Calculated properties

[r2SCAN+SOC] Zn2CuAu2Hf [C2/m]: density of states within about 0.4 eV of the Fermi level = 0.439 states/eV per atom
[PBEsol] RuPt2Al4 [R-3m], +2% uniaxial strain along [0001]: density of states within about 0.2 eV of the Fermi level = 0.257 states/eV per atom, energy relative to the unstrained cell = 4.157 meV/atom, uniaxial stress, positive in tension = 4.372 GPa
[r²SCAN] Ru3IrNi2 [P3m1]: bulk modulus = 297 GPa
[GW (G0W0 from PBEsol)] WSrBa2O6 [Fm-3m]: calculated smallest direct gap = 4.402 eV
[rVV10] SnSc2S4 [R-3m], fixed Sc2GeS4 cell (remark: without LO-TO splitting): highest zone-center phonon = 351 cm-1
[RPA@r2SCAN] RhKS2 [P-3m1]: formation energy = -1.0 eV/atom
[r²SCAN] LuY2LaO6 [P3m1], biaxially strained by -1% in the (0001) plane: lowest optical phonon at the zone centre (negative if imaginary) = 67.15 cm⁻¹, mean electronic relative permittivity = 4.252, long-wavelength refractive index (mean over directions) = 2.062, birefringence (extraordinary less ordinary index) = -0.050
[r²SCAN] Y3LaSr3O9 [R3] (remark: without LO-TO splitting): highest zone-center phonon = 641 cm-1
[MACE-MPA-0 (machine-learned potential)] K3SeO4H [P-43m] (remark: without LO-TO splitting): highest zone-center phonon = 747 cm-1
[HSE06+BSE] YLaRb2O4 [P2/m]: refractive index at 589 nm with excitons = 2.008
[PBEsol] AgKRbAs [P2_1/m]: bulk modulus = 22 GPa
[rVV10] Ni5SbTe2 [I4/mmm]: formation energy = -0.1 eV/atom
[vdW-DF3-opt2] AlZn2AgSe4 [I-42m]: formation energy = -0.7 eV/atom
[LDA] silver tetrathiophosphate [Pmn2_1], +1.5% biaxial strain parallel to (001), zero out-of-plane strain: energy relative to the unstrained cell = 4.492 meV/atom, mean in-plane stress, positive in tension = 2.309 GPa
[rVV10] ZnSb2S [R3m] (remark: without LO-TO splitting): highest zone-center phonon = 262 cm-1
[HSE06] ScGaLi2O4 [I-4] (remark: without LO-TO splitting): highest zone-center phonon = 695 cm-1